Calculated properties

A neutral vacancy on the Mo sublattice (site 1 of 5) in TaWMo14 (P4/mmm) (32-atom cell) was studied in GGA-PBEsol, where its N(E) within ~0.4 eV of E_F equals 0.612 states/eV per atom.
NiAg7 (Fm-3m) was studied in HISS (remark: doubtful), where its N(E) within ~0.4 eV of E_F equals 0.228 states/eV per atom.
Within PBEsol+SOC, a Mn-on-Al substitution (next to 6 Al and 6 Co) in Co2Al5 (P63/mmc) (1 in 20) is found to have a N(E) within ~0.4 eV of E_F of 0.355 states/eV per atom, a net spin magnetic moment per cell of 3.24 μ_B, a highest spin moment of any atom of 2.530 μ_B and a maximum magnitude of the site-projected orbital moment of 0.019 μ_B.
VTi3C3N (R3m) was studied in r²SCAN, where its N(E) within ~0.4 eV of E_F equals 0.325 states/eV per atom.
Within GGA-PBEsol, a neutral Pt vacancy (next to 6 Pt, 1 Sc and 7 Y) in Y5ScPt6 (C2/m) (24-atom cell) is found to have a N(E) within ~0.4 eV of E_F of 0.607 states/eV per atom.
Within GGA-PBEsol, a Sn-on-Pt substitution in MoPt2-type WPt2 (1 in 18) is found to have a N(E) within ~0.4 eV of E_F of 0.545 states/eV per atom.
A neutral W-on-Ta antisite in TaW4Mo (P21/m) (24-atom cell) was studied in r²SCAN+SOC, where its N(E) within ~0.4 eV of E_F equals 0.373 states/eV per atom.
Within r²SCAN, an Ir-on-Ge substitution in A15 Nb3Ge (25% Ir) is found to have a N(E) within ~0.4 eV of E_F of 0.881 states/eV per atom.